First-principles data

Formula, Symmetry, Theory, Result
AgNbO₇Se₂, Cmcm, r2SCAN+rVV10, formation energy per atom -1.4 eV/atom
Ag₂S₂SnTe₂Zn, Fmm2, HSE06 + SOC, "conductivity-to-relaxation-time ratio (undoped, a direction, 300 K) 0.017 ×10¹⁸ per Ω m s; conductivity-to-relaxation-time ratio (undoped, a direction, 600 K) 0.53 ×10¹⁸ per Ω m s; conductivity-to-relaxation-time ratio (undoped, a direction, 900 K) 2.2 ×10¹⁸ per Ω m s; b-axis electrical conductivity per relaxation time σ/τ of the undoped material at 300 K 0.014 ×10¹⁸ per Ω m s; b-axis electrical conductivity per relaxation time σ/τ of the undoped material at 600 K 0.42 ×10¹⁸ per Ω m s; b-axis electrical conductivity per relaxation time σ/τ of the undoped material at 900 K 1.5 ×10¹⁸ per Ω m s"
BiO₆Sr₂Ta, C2/m, DFT (r2SCAN), average ħω_LO 63 meV
CoCr₂S₃Se, Imm2, DFT (r2SCAN), root-mean-square displacement of selenium atoms along a at 298 K 0.074 Å; root mean square displacement (RMSD) of Se along the crystallographic b axis at 298 K 0.080 Å; rms displacement of Se along c at 298 K 0.077 Å; root-mean-square displacement of sulfur atoms along a at 298 K 0.079 Å; root mean square displacement (RMSD) of S along the crystallographic b axis at 298 K 0.077 Å; rms displacement of S along c at 298 K 0.079 Å
Te₂W, R3m, r2SCAN+rVV10, average phonon frequency of the W atoms 147 1/cm; average phonon frequency of the Te atoms 144 1/cm
CGaHf₂, P6₃/mmc, DFT (r2SCAN), Tc using a Morel–Anderson pseudopotential μ* of 0.10 0.00 K; Tc using a Morel–Anderson pseudopotential μ* of 0.16 0.00 K
Sr2ZnIrO6, I4/m, DFT (r2SCAN), mean on-site interatomic force constant (IFC) for Sr 94 N/m; mean on-site interatomic force constant (IFC) for Zn 133 N/m; mean on-site interatomic force constant (IFC) for Ir 728 N/m; mean on-site interatomic force constant (IFC) for O 180 N/m
LuRbS₂, R-3m, r2SCAN+rVV10 and r2SCAN, wavenumber ν̃ of the most intense IR line 183 1/cm; intensity of the strongest IR band 1025 km/mol; total IR intensity 1293 km/mol; max. polar LO freq. 301 1/cm